First-principles data

HSE06 on r2SCAN geometries gives an H atom (of a hydroxyl; nearest O at 0.968 and 2.57 Å; its O has Zn at 2.02 Å (which has 4 O), In at 2.31 Å (6 O), In at 2.33 Å (6 O)) at an O vacancy holding two H (charge +2; as one H on metal and a hydroxyl; the missing O was bonded to 2 Ga and 1 Zn; nearest metals Ga at 1.8 Å, Zn at 1.9 Å, Ga at 2.8 Å, Ga at 3.2 Å and In at 3.5 Å) in amorphous In-Ga-Zn oxide (In:Ga:Zn = 10:1:1) (remark: such values missed their lab check, which had only other elements; a learned potential made the glass) a quadrupolar coupling C_Q(²H) of 0.298 MHz and a quadrupolar asymmetry parameter η$_{Q}$ of 0.02. HSE06 on r2SCAN geometries gives an H atom (neighbours Zn at 1.62 Å (which has 3 O); nearest O at 2.46 and 2.76 Å; H at 1.50 Å) at two interstitial H from a split H2 (charge 0; as one H on metal and a hydroxyl; the metals nearest to either H are Zn at 1.6 Å, Zn at 2.4 Å, Zn at 2.5 Å, In at 2.6 Å and In at 2.7 Å) in amorphous In-Zn oxide (In:Zn = 1:5) (remark: such values missed their lab check, which had only other elements; a learned potential made the glass; includes a lasting rearrangement of the glass) a quadrupolar coupling C_Q(²H) of 0.055 MHz and a quadrupolar asymmetry parameter η$_{Q}$ of 0.42.